Calculated properties

non-crystalline InGaZnO<sub>4</sub>, O atom (neighbours Ga at 1.89 Å (which has 4 O), Zn at 2.11 Å (5 O), In at 2.15 Å (5 O), In at 2.54 Å (6 O); 2.41 Å from the defect) at interstitial H (charge -1; as H on metal; nearest metals Zn at 1.8 Å, Ga at 1.8 Å, In at 2.1 Å, In at 2.7 Å and Zn at 3.1 Å) / r2SCAN meta-GGA (remark: such values missed their lab check; a learned potential made the glass; usually not the lowest form at this charge; the sign means little, as η is near 1) / nuclear quadrupole coupling constant C_Q of ¹⁷O: 3.78 MHz / quadrupole asymmetry parameter η: 0.85